## beta-WSi$_2$, +2% biaxial strain in the (10-10) plane, other dimensions held
r²SCAN results
total energy per atom referenced to zero strain: 19.07 meV atom⁻¹
avg. in-plane stress (+ = tension): 10.90 GPa